Simulation summary

G0W0@r2SCAN predicts that rocksalt MgO has a calculated G0W0 direct quasiparticle gap of 8.19 eV.
G0W0@r2SCAN gives MgB4 (Pnma) a calculated G0W0 direct quasiparticle gap of 1.22 eV.
G0W0@r2SCAN gives Sr3Sc4O9 (R3) a calculated G0W0 direct quasiparticle gap of 5.61 eV.
G0W0@r2SCAN gives Hf3SnO8 (P2) a calculated G0W0 direct quasiparticle gap of 6.26 eV.